First-principles data

compound & symmetry & system & functional & remark & result \\
\hline
Cl_1 on Cu(100) & - & - & RPBE & the same calculation in r2SCAN+rVV10 missed its lab check on barriers & activation energy for adatom hopping along the easiest direction 0.004 eV \\
amorphous indium gallium zinc oxide with an atomic ratio of In:Ga:Zn = 5:1:3 & - & Ga atom (bonded to 4 O; 3.04 Å from the defect) at interstitial H (charge +1; as a hydroxyl; nearest metals Zn at 2.3 Å, In at 2.6 Å, In at 2.7 Å, In at 2.7 Å and Zn at 3.0 Å) & LAK on r2SCAN geometries & such values missed their lab check; a learned potential made the glass & quadrupole interaction constant C_Q of the ⁷¹Ga nucleus -18.2 MHz \\
free-standing (011) slab of polar orthorhombic (Pca21) HfO$_{2}$ with 8 cation layers & - & polarization along c, 1 Cl⁻ adsorbed on the positive surface and 1 H⁺ on the negative surface per 37 Å² cell & HSE06 on r2SCAN+rVV10 geometries & not checked against measurements; sensitive to the arrangement of H & vacuum level offset ΔE$_{vac}$ (positive polar face minus negative polar face) 2.89 eV \\
the reaction B2* → 2 B* on Rh(111) & - & - & optB88-vdW//rev-vdW-DF2 & the same calculation in rev-vdW-DF2 missed its lab check & transition-state energy relative to the adsorbed reactant 0.59 eV \\
product complex of the gas-phase protolysis Cu(Me-amd) + CH3OH → Cu(CH3O) + HMe-amd & - & singlet; HMe-amd: N,N'-dimethylacetamidine, Me-amd: N,N'-dimethylacetamidinate & ωB97X-D3(BJ) & - & entropy change from the isolated reactants at 298 K and 1 bar -162.4 J/(mol K); net Hirshfeld charge on the first reactant moiety 0.37 e \\
gas-phase dissociative electron attachment e⁻ + i-Si4H10 → SiH(SiH3)2⁻ + SiH3 & - & - & r2SCAN-D4//ωB97X-D3(BJ) & not checked against measurements & 0 K thermochemical threshold energy 0.86 eV \\
an isolated pair of neutral Tc and Sn atoms & - & lowest electronic state found, spin-unrestricted & scalar-relativistic r2SCAN & - & N$_{α}$ − N$_{β}$ at R = 0.35 Å 3; N$_{α}$ − N$_{β}$ at R = 0.4 Å 1; N$_{α}$ − N$_{β}$ at R = 0.5 Å 7; N$_{α}$ − N$_{β}$ at R = 0.6 Å 1; N$_{α}$ − N$_{β}$ at R = 0.7 Å 1; N$_{α}$ − N$_{β}$ at R = 0.8 Å 1 \\
Ce-substituted ZrO$_{2}$ (monoclinic, P21/c) with a Ce cation fraction of 9.38% & - & relaxed lattice parameters and positions (zero stress), one Zr$_{29}$Ce$_{3}$O$_{64}$ SQS, no configurational averaging & HSE06 on r2SCAN+rVV10 geometries & not checked against measurements & computed E$_{gap}$ (counting any defect levels) 4.07 eV \\
4H-SiC(11-20) with H on all other sites & - & reaction Cl* + H* → HCl(g) (recombinative desorption) at two bonded surface atoms (Si-Cl and C-H), slab model with a 1.07 nm² lateral cell & rev-vdW-DF2//r2SCAN+rVV10 & r2SCAN+rVV10 missed its lab check on barriers; no saddle was found & E$_{act}$ 3.82 eV \\
α-cristobalite SiO2(101) with 4.9 Si-CH3 per nm² & - & etch step (*O)3Si(CH3) + HF(g) → (*O)3SiF + CH4(g) (HF replacing CH3), periodic surface cell, 1.63 nm² in area & transition-state theory on rev-vdW-DF2//r2SCAN+rVV10 & r2SCAN+rVV10 missed its lab check on barriers & log10 of the reaction rate per free site (s⁻¹) from the gas at 1 Torr and 25 °C -22.4; log10 of the reaction rate per free site (s⁻¹) from the gas at 1 Torr and 250 °C -11.8; log10 of the reaction rate per free site (s⁻¹) from the gas at 1 Torr and 600 °C -6.0; log10 k$_{ads}$→TS (s⁻¹) at 25 °C, adsorbed state as reactant -19.4; log10 k$_{ads}$→TS (s⁻¹) at 250 °C, adsorbed state as reactant -6.0; log10 k$_{ads}$→TS (s⁻¹) at 600 °C, adsorbed state as reactant 1.1 \\
α-Co & - & substitutional iridium impurity & RPBE & this method missed its lab check & formation energy change ΔE$_{form}$ for a -1.5% hydrostatic change in cell volume 90 meV; formation energy change ΔE$_{form}$ for a +1.5% hydrostatic change in cell volume -86 meV; ΔE$_{f}$ at -2% biaxial strain in the (001) plane 206 meV; ΔE$_{f}$ at +2% biaxial strain in the (001) plane -173 meV; formation energy change ΔE$_{form}$ (uniaxial stress ∥ [100], -1% strain) 28 meV; formation energy change ΔE$_{form}$ (uniaxial stress ∥ [100], +1% strain) -25 meV \\
gas-phase dissociative electron attachment e⁻ + Zr(NMe2) → Zr⁻ + NMe2 & - & - & PBE0-D3(BJ)//ωB97X-D3(BJ) & not checked against measurements; a ground state's spin is unsure; an atom's spin-orbit lowering may be too small & 0 K thermochemical threshold energy 2.90 eV \\
NiAl & Pm-3m, #221 & suspended (111)-oriented film, 0.74 nm in thickness,, 9 atomic layers thick, Al-terminated top and bottom, top side covered with 7.1 ordered O adatoms per nm², current in the [10-1] direction at 300 K & DFT (r2SCAN) & not checked against measurements & Sharvin conductance per unit width 4.44 G₀/nm; area-specific ballistic conductance G$_{bal}$/A 0.463 ×10¹⁵ S/m²; ratio of ballistic conductance per cross-sectional area to that of the bulk 0.450; σ/σ$_{bulk}$ (same constant τ) 0.360; fraction of the adsorbate-free film's ballistic conductance along the same lattice direction 0.482 \\
non-crystalline In-Ga oxide of metal composition In:Ga = 1:1 & - & Ga atom (bonded to 4 O; to 5 O without the defect; 2.27 Å from the defect) at an O vacancy holding two H (charge +2; as one H on metal and a hydroxyl; the missing O was bonded to 1 In and 2 Ga; nearest metals In at 2.0 Å, Ga at 2.2 Å, Ga at 2.2 Å, Ga at 3.2 Å and In at 3.3 Å) & DFT (r2SCAN) & not checked against measurements; a learned potential made the glass; the structure isn't a minimum in HSE06; without the cell's charged background, about 0.2 eV higher per unit of positive charge; with the core hole its sign may differ & Ga 1s binding energy shift in the initial-state approximation, relative to the Ga mean in the pristine film 0.29 eV; Ga 1s binding energy shift in the initial-state approximation, relative to the same atom without the defect 0.56 eV \\
the reaction Ta(CH3O)3(NH3)* → Ta(CH3O)3* + NH3* on N-terminated ε-TaN(10-11) & - & - & RPBE//rev-vdW-DF2 & this method puts whole depositions too far uphill & reaction energy at infinite separation of the adsorbed species -1.14 eV \\
InGaZnO$_{4}$ (amorphous, 6.9 surface OH per nm²) & - & C atom (in C2H6Ga; bonded to 3 H and Ga; one of 2 alike) of reacted GaMe3 (split into C2H6Ga (on O) and CH3 (on Ga)), θ = 0.86 nm⁻² & PBEsol ΔSCF on r2SCAN+rVV10 geometries & its lab check passed, but had no case like this; one small patch, and a learned potential made the glass; the surface is metastable, as it has a lower form; other products may be lower & C 1s binding energy (referenced to the vacuum level of the adsorbate-free surface, calibrated to one measured line) 288.64 eV \\